ωB97M-V/C-PCM//B3LYP-D4 gives the aqueous cleavage of the Si-H bond of Si(SiH3)(OH)2-H (a cluster model of silicon) by OH⁻ (3 further explicit waters, etchant at 1 mol/L, associative path) (remark: this method missed its lab check) a product-complex free energy at 25 °C, referenced to the free reactants of -103.9 kJ mol⁻¹.